With r2SCAN, we obtain for Cs_i in amorphous Al2O3 (charge +1, mean over cells' lowest sites) (remark: this method missed its lab check; a learned potential made the glass) a NN distance around Cs of 2.69 angstrom.